Simulation summary

At the detailed balance with unit sticking on r2SCAN+rVV10//rev-vdW-DF2 level, CH3CHCH2 adsorbed on Mo(110) (remark: the same calculation in rev-vdW-DF2 missed its lab check on binding energies) shows a desorption rate constant at 200 °C, log10(k/s⁻¹) of -3.4, a desorption rate constant at 300 °C, log10(k/s⁻¹) of 0.3 and a desorption rate constant at 400 °C, log10(k/s⁻¹) of 2.8.